First-principles data

- Cd3Se2Te [P31m], Sb on the Cd site (next to 4 Se), 1/18 substitution: DFT (LDA) (remark: doubtful: the moment doesn't fit the electron count, so bands are partly filled on this k-mesh) total magnetization of the cell 0.750 μ_B, maximum local spin moment 0.193 μ_B
- B20 cobalt monosilicide, Be on the Si site, 6.25% Be doping: SOGGA (remark: doubtful: the moment doesn't fit the electron count, so bands are partly filled on this k-mesh) total magnetization of the cell 1.402 μ_B, maximum local spin moment 0.144 μ_B
- NaFeSO4F [P-1], H on the O site (site 4 of 4), 1/16 substitution: DFT-r2SCAN total magnetization of the cell 1 μ_B, maximum local spin moment 3.499 μ_B
- CsTlBr2 [R-3m], Te substituting for Br, 1 in 14: DFT-PBEsol total magnetization of the cell 1 μ_B, maximum local spin moment 0.452 μ_B
- corundum vanadium(III) oxide, Sn on the vanadium site, 1/16 substitution: HSE12 total magnetization of the cell 31 μ_B, maximum local spin moment 1.833 μ_B
- wurtzite InN [P63mc], Re substituting for In, 1 in 24: M05-2X (remark: doubtful) total magnetization of the cell 2 μ_B
- barium hafnium oxide (Ba2HfO4) [I4/mmm], Ta on the Hf site, 1/5 substitution: DFT-PBEsol (remark: doubtful: the moment doesn't fit the electron count, so bands are partly filled on this k-mesh) total magnetization of the cell 0.588 μ_B, maximum local spin moment 0.200 μ_B
- niobium cobalt telluride (NbCoTe2) [P3m1], neutral Nb antisite on the Te site (4-fold site), cell size N_atoms = 36: r²SCAN+rVV10 total magnetization of the cell 5 μ_B, maximum local spin moment 2.258 μ_B
- RhTeCl, neutral Rh-site vacancy in a sheet, cell size N_atoms = 36: DFT-PBEsol total magnetization of the cell 1 μ_B, maximum local spin moment 0.147 μ_B
- magnesium cadmium zinc sulfide (MgCd2Zn3S6) [P3m1], Cl on the S site (site 3 of 6), 1/24 substitution: DFT-r2SCAN (remark: doubtful: the moment doesn't fit the electron count, so bands are partly filled on this k-mesh) total magnetization of the cell 0.555 μ_B, maximum local spin moment 0.020 μ_B
- calcium lanthanum iron oxide (Ca2LaFeO6) [R-3], neutral Ca antisite on the La site, cell size N_atoms = 40: optPBE-vdW (remark: not the ground state) total magnetization of the cell 13 μ_B, maximum local spin moment 2.331 μ_B
- hafnium zirconium oxide (Hf3ZrO8) [Pm], N on the O site (site 2 of 8), 1/16 substitution: DFT-r2SCAN total magnetization of the cell 1 μ_B, maximum local spin moment 0.720 μ_B
- Na3GaF6 [R-3], neutral F interstitial, 30-atom cell: r²SCAN+rVV10 total magnetization of the cell 1 μ_B, maximum local spin moment 0.614 μ_B
- thallium(I) bromide [P6_3/mmc], Hg on the Tl site, 1/18 substitution: DFT-PBEsol total magnetization of the cell 1 μ_B, maximum local spin moment 0.376 μ_B
- In6N4PAs [P3m1], O on the N site (site 3 of 4), 1/12 substitution: DFT-HSE06 (remark: doubtful) total magnetization of the cell 0.500 μ_B, maximum local spin moment 0.107 μ_B
- Ga3Al3P4As2 [Cm], neutral Ga antisite on the As site (site 2 of 2), cell size N_atoms = 36: optB88-vdW (remark: doubtful: the moment doesn't fit the electron count, so bands are partly filled on this k-mesh) total magnetization of the cell 0.820 μ_B, maximum local spin moment 0.139 μ_B